Task: estimate the PET-OMat-S (machine-learned potential) result for ordered SnSe0.75Te0.25 (No. 65) ((010) in-plane biaxial strain of +2.4%).
Answer: atomic volume 30.3 A^3/atom

Task: estimate the r2SCAN meta-GGA result for Ru3Mo2 (No. 156) (uniaxial [0001] strain of -0.75%).
Answer: atomic volume 14.4 A^3/atom